{"formula": "LuOCl (lutetium oxide chloride)", "sg": "P4/nmm, tetragonal", "xc": "HSE", "theoretical bandgap energy [eV]": 6.15}